First-principles data

When the (11-20) surface of Pt3Cu (R-3m) (8.2 Å film) is calculated with MEAM (force field), the surface energy per unit area is 2.05 J m⁻².
We ran DFT (r2SCAN) on $\mathrm{Fe_{Cu}}$ in B$_2$CuO$_5$Ra (C2) (1 in every 6 substituted) and found that its cell length a is 6.528 Å, its unit-cell parameter b is 9.246 Å, its unit-cell parameter c is 4.190 Å, its average nearest-neighbor distance at the 4-coordinate dopant site is 1.957 Å and its relative variation of the volume per atom is 0.276 %.
We ran DFT-LDA on $\mathrm{Va_{In}}^{0}$ (site 1 of 5) in AsGa$_2$In$_5$P$_6$ (R3m) (calculated in a cell of 42 atoms) (remark: doubtful: the moment doesn't fit the electron count, so bands are partly filled on this k-mesh) and found that its total magnetic moment per cell is 0.559 μB and its max. atomic spin moment m$_s$ is 0.182 μB.
When $\mathrm{Va_{Ni}}^{0}$ (next to 4 Fe and 8 Ni) in Mn-Fe-Ni compound MnFeNi$_6$ (P4/mmm) (32-atom supercell, referenced to the pure elements) is calculated with DFT (r2SCAN) (remark: doubtful: it includes the strain energy of another functional's geometry), the formation energy E$_f$ is 1.83 eV.
When $\mathrm{Va_{Bi}}^{0}$ in B$_2$BiHf$_3$ (P6$_3$/mmc) (36-atom supercell, referenced to the pure elements) is calculated with DFT (r2SCAN), the formation energy E$_f$ is 1.82 eV.
We ran hybrid DFT (HSE06) on Al substituting for Cd in Ca2CdAsSb (Cmc21) (1 in 6) (remark: doubtful) and found that its substitutional energy is 0.77 eV.
When $\mathrm{Ca_{Y}}$ in Mg-La-Y compound Mg$_4$LaY (F-43m) (1 in every 8 substituted) is calculated with DFT (r2SCAN), the cell length a is 8.683 Å, the average nearest-neighbor distance at the 16-coordinate dopant site is 3.667 Å and the relative variation of the volume per atom is 0.492 %.
When Pd substituting for Ni in Ni6CuIn5 (P-6m2) (1 in 18) is calculated with hybrid DFT (HSE06), the substitutional energy is -0.71 eV.
When Ti4AlSiN2 (P-6m2) is calculated with DFT (PBEsol), the average DOS within approximately ±0.4 eV of the Fermi level is 0.440 states/eV per atom.
When a (10-11) surface slab of Ba-Au compound Ba$_4$Au$_3$ (thickness ≈ 9 Å, Sr substituted for the outermost Ba) is calculated with DFT (PBEsol), the E$_{vac}$ − E$_F$ is 2.70 eV.
When the (0001) facet of Co-Ni-Cu compound Co$_2$Ni$_3$Cu (P-3m1) (12.1 Å thin film) is calculated with SOGGA (remark: doubtful: it includes the strain energy of another functional's geometry), the surface energy per unit area is 2.21 J m⁻².
We ran DFT-LDA on the (110) surface of HfZr2Ag (P4/mmm) (4.4 Å film) and found that its E$_{vac}$ − E$_F$ is 3.49 eV.
We ran DFT (r2SCAN) on $\mathrm{Cd_{Sn}}$ (site 2 of 5) in Y-Rh-Sn compound Y$_2$Rh$_3$Sn$_5$ (Cmc2$_1$) (doped with 10% cadmium) and found that its cell length a is 4.446 Å, its unit-cell parameter b is 26.19 Å, its unit-cell parameter c is 7.199 Å, its average nearest-neighbor distance at the 4-coordinate dopant site is 2.807 Å and its relative variation of the volume per atom is -0.333 %.
We ran DFT (r2SCAN) on $\mathrm{Sb_{Au}}$ in A15 AuV$_3$ (Pm-3n) (doped with 12.5% antimony) and found that its cell length a is 4.848 Å, its average nearest-neighbor distance at the 12-coordinate dopant site is 2.714 Å and its relative variation of the volume per atom is 0.519 %.
We ran DFT-LDA on $\mathrm{P_{C}}$ in beta-Mn-type Al$_2$CMo$_3$ (1 in every 4 substituted) (remark: doubtful: it includes the strain energy of another functional's geometry) and found that its substitutional energy is -0.10 eV.
We ran HSE03 on the (110) facet of Hf-Rh-Pd-Sn compound HfRhPdSn (F-43m) (4.6 Å thin film) (remark: doubtful: it includes the strain energy of another functional's geometry) and found that its surface energy per unit area is 1.33 J m⁻².
We ran hybrid DFT (HSE06) on $\mathrm{Bi_{Ag}}^{0}$ (site 2 of 2) in silver bismuth telluride (Ag$_3$BiTe$_4$) (C2/m) (calculated in a cell of 24 atoms) and found that its average DOS within approximately ±0.4 eV of the Fermi level is 0.328 states/eV per atom.
When Pt7SbS8 (C2) (close pair) is calculated with r2SCAN+rVV10, the E(pair) − E(isolated defects) is -1.224 eV.
We ran hybrid DFT (HSE06) on $\mathrm{Li_{Ag}}$ in Ag-Cu compound AgCu$_6$ (I4/mmm) (1 in every 5 substituted) and found that its average DOS within approximately ±0.4 eV of the Fermi level is 0.229 states/eV per atom.
We ran PET-OMat-S (machine-learned potential) on Ni3AuPb6 (C2/m) and found that its mean atomic volume is 23.3 Å^3/atom.
We ran DFT-LDA on the (11-20) facet of hafnium zinc nitride (Hf$_2$ZnN) (R-3m) (9.6 Å thin film) (remark: doubtful: it includes the strain energy of another functional's geometry) and found that its surface energy per unit area is 2.58 J m⁻².
We ran hybrid DFT (HSE06) on a neutral N vacancy (next to 3 Hf and 2 Zr) in Hf2ZrN4 (Cmcm) (42-atom cell) and found that its calculated largest energy gap near the Fermi level is 0.621 eV and its calculated energy of the lowest unoccupied state relative to the highest occupied state is 0.000 eV.
When the (110) facet of cobalt zinc germanide (Co$_2$ZnGe) (P4/mmm) (8.0 Å thin film) is calculated with hybrid DFT (HSE06), the E$_{vac}$ − E$_F$ is 4.69 eV.
When $\mathrm{S_{O}}$ (site 4 of 8) in titanium vanadium niobium oxide (TiV$_2$NbO$_8$) (Pm) (1 in every 16 substituted) is calculated with WC, the average DOS within approximately ±0.4 eV of the Fermi level is 0.295 states/eV per atom, the DOS spin polarization near E$_F$ is 42.19 %, the total magnetic moment per cell is 4.786 μB and the max. atomic spin moment m$_s$ is 1.351 μB.
We ran DFT-LDA on $\mathrm{Se_{Bi}}$ (site 1 of 2) in ordered Rb$_{1.5}$K$_{0.5}$NaBi (P3m1) (1 in every 8 substituted) (remark: doubtful: it includes the strain energy of another functional's geometry) and found that its substitutional energy is -0.84 eV.
When a neutral As interstitial in In6GaAs6Sb (P1) (28-atom cell) is calculated with hybrid DFT (HSE06), the calculated largest energy gap near the Fermi level is 0.304 eV and the calculated energy of the lowest unoccupied state relative to the highest occupied state is 0.000 eV.
We ran DFT (PBEsol) on AgInS2 (R3m) and found that its cell length a is 3.832 Å and its unit-cell parameter c is 20.16 Å.
When Ca2HfO4 (Pbam) is calculated with hybrid DFT (HSE06), the mean atomic volume is 13.2 Å^3/atom.
We ran DFT (PBEsol) on iron cobalt germanide (Fe$_2$Co$_3$Ge) (P-3m1) and found that its lowest Γ-point phonon frequency excluding acoustic modes (imaginary reported as negative) is 157.4 1/cm.
We ran DFT (r2SCAN) on Mn substituting for In in delafossite CuInO2 (R-3m) (1 in 7) and found that its total magnetic moment per cell is 4 μB and its max. atomic spin moment m$_s$ is 3.966 μB.
When a 2D sheet of lutetium lead chloride (Lu$_2$PbCl$_2$) (R-3m) (1 ML) is calculated with TM, the E$_{vac}$ − E$_F$ is 3.48 eV.
When a (110)-oriented AuLa$_2$OP$_2$ surface (C2/m) (8.0 Å thin film) is calculated with DFT (r2SCAN), the valence band maximum below the vacuum level is 3.05 eV.